DFT results

clean m-HfO2(-111), surface Hf atom (bonded to 6 O, and to N of the adsorbate; 0.8 Å below the adsorbate-free surface's top heavy atom) beside intact adsorbed SiMe2(NMe2)2, adsorbate coverage of 0.76 per nm² / PBEsol ΔSCF on r²SCAN+rVV10 geometries (remark: its lab check passed, but had no case like this; at best metastable, as a reacted form is lower; less sure for a transition metal in a compound) / Hf 4f7/2 chemical shift referenced to the substrate's own Hf 4f7/2 line: -0.12 eV